Computed values

Formula, Space group, experiment, Theory, Result
CsLiIrF6, P312, -, r2SCAN shifted to the HSE06 gap, long-wavelength refractive index 1.52; electronic dielectric constant 2.31; RI at 589 nm 1.57; optical anisotropy Δn in the long-wavelength limit 0.032; birefringence at 589 nm 0.073; direct absorption edge (α = 1 μm⁻¹) 2.24 eV
LaAgSe2, Cc, -, r2SCAN+rVV10 shifted to the HSE06 gap, long-wavelength refractive index 2.65; electronic dielectric constant 7.03; RI at 589 nm 2.92; optical anisotropy Δn in the long-wavelength limit 0.090; birefringence at 589 nm 0.125; direct absorption edge (α = 1 μm⁻¹) 2.73 eV
CrTa2O6, C2/m, -, r2SCAN+U shifted to the HSE06 gap, long-wavelength refractive index 2.09; electronic dielectric constant 4.36; RI at 589 nm 2.16; optical anisotropy Δn in the long-wavelength limit 0.222; birefringence at 589 nm 0.293; reciprocal dispersive power 16
Y2GeMoO8, I-4, -, r2SCAN shifted to the HSE06 gap, long-wavelength refractive index 2.08; electronic dielectric constant 4.33; RI at 589 nm 2.14; optical anisotropy Δn in the long-wavelength limit 0.098; birefringence at 589 nm 0.114; reciprocal dispersive power 27
C14H12BF2NO2, Cc, -, r2SCAN+rVV10 shifted to the HSE06 gap, long-wavelength refractive index 1.85; electronic dielectric constant 3.42; RI at 589 nm 2.01; optical anisotropy Δn in the long-wavelength limit 0.637; birefringence at 589 nm 0.928; direct absorption edge (α = 1 μm⁻¹) 2.94 eV
ZnGa2Cl6, C2/c, -, r2SCAN+rVV10 shifted to the HSE06 gap, long-wavelength refractive index 1.82; electronic dielectric constant 3.32; RI at 589 nm 1.86; optical anisotropy Δn in the long-wavelength limit 0.046; birefringence at 589 nm 0.053; reciprocal dispersive power 28
CuZn2(PO4)2, P-1, -, r2SCAN shifted to the HSE06 gap, long-wavelength refractive index 1.72; electronic dielectric constant 2.97; RI at 589 nm 1.75; optical anisotropy Δn in the long-wavelength limit 0.111; birefringence at 589 nm 0.129; reciprocal dispersive power 43
CsInGeCl6, P312, -, r2SCAN+rVV10 shifted to the HSE06 gap, long-wavelength refractive index 1.78; electronic dielectric constant 3.15; RI at 589 nm 1.82; optical anisotropy Δn in the long-wavelength limit 0.022; birefringence at 589 nm 0.025; reciprocal dispersive power 25
NaPuVBr6, P-31c, -, r2SCAN+U+rVV10 shifted to the HSE06 gap, long-wavelength refractive index 1.85; electronic dielectric constant 3.43; RI at 589 nm 1.90; optical anisotropy Δn in the long-wavelength limit 0.061; birefringence at 589 nm 0.086; direct absorption edge (α = 1 μm⁻¹) 2.82 eV
LiMgSbO4, Imma, -, r2SCAN shifted to the HSE06 gap, long-wavelength refractive index 1.76; electronic dielectric constant 3.09; RI at 589 nm 1.78; optical anisotropy Δn in the long-wavelength limit 0.063; birefringence at 589 nm 0.067; reciprocal dispersive power 45
RbCd3Br7, C2/m, -, r2SCAN+rVV10 shifted to the HSE06 gap, long-wavelength refractive index 1.97; electronic dielectric constant 3.87; RI at 589 nm 2.03; optical anisotropy Δn in the long-wavelength limit 0.108; birefringence at 589 nm 0.130; reciprocal dispersive power 19
K2FeCl5·H2O, Pnma, "refractive index = 1.75 (erythrosiderite, at 589 nm, single tabulated value)", r2SCAN+U shifted to the HSE06 gap, long-wavelength refractive index 1.74; electronic dielectric constant 3.01; RI at 589 nm 1.80; optical anisotropy Δn in the long-wavelength limit 0.058; birefringence at 589 nm 0.071; reciprocal dispersive power 14